Compound & Symmetry & Case & Theory & Remark & Result \\
\hline
β-Si$_3$N$_4$ & - & $\mathrm{V_{N}}$-$\mathrm{V_{Si}}$ complex, charge +1, spin 1, on the N site with 3 Si at a mean 1.73 Å, about C1 symmetry, nucleus: N with 3 Si at 1.70 to 1.74 Å, 4.83 Å from the atom with the most spin, mean of 2 alike & hybrid DFT (HSE06) & - & isotropic hyperfine parameter A$_{iso}$ of ¹⁴N 3.15 MHz; nitrogen-14 anisotropic hyperfine parameter (A∥ − a)/2 1.35 MHz; ¹⁴N nuclear quadrupole coupling constant -2.22 MHz; η$_Q$ 0.02; Voronoi spin population of the atom 0.046 electrons; spin-up minus spin-down s occupation in the atom's PAW sphere 0.003 electrons \\
wurtzite GaN & P63mc & Mn on Ga's site, charge -1, spin 5/2, about C3v symmetry, nucleus: N with 3 Ga at 1.90 to 1.91 Å and 1 Mn at 2.07 Å, 2.07 Å from the atom with the most spin, mean of 3 alike & PBEsol on HSE06 geometries & - & isotropic hyperfine parameter A$_{iso}$ of ¹⁴N 1.07 MHz; nitrogen-14 anisotropic hyperfine parameter (A∥ − a)/2 0.39 MHz; ¹⁴N nuclear quadrupole coupling constant -1.36 MHz; Voronoi spin population of the atom 0.092 electrons \\
Si2N2O & Cmc21 & vacancy of O next to a vacancy of O, charge +1, spin 1/2, about Cs symmetry, nucleus: N with 3 Si at 1.70 to 1.75 Å, 1.7 Å from the atom with the most spin, mean of 2 alike & r2SCAN on HSE06 geometries & this charge is never the stable one; in a test radical the isotropic part was over 25% off the all-electron value & isotropic hyperfine parameter A$_{iso}$ of ¹⁴N 18.8 MHz; nitrogen-14 anisotropic hyperfine parameter (A∥ − a)/2 2.98 MHz \\
wurtzite AlN & P63mc & interstitial N, charge -2, spin 1/2, about Cs symmetry, nucleus: N with 4 Al at 1.88 to 1.91 Å, 5.12 Å from the atom with the most spin & PBEsol on HSE06 geometries & this charge is never the stable one & isotropic hyperfine parameter A$_{iso}$ of ¹⁴N 5.18 MHz; nitrogen-14 anisotropic hyperfine parameter (A∥ − a)/2 0.91 MHz; ¹⁴N nuclear quadrupole coupling constant -0.24 MHz; Voronoi spin population of the atom 0.019 electrons \\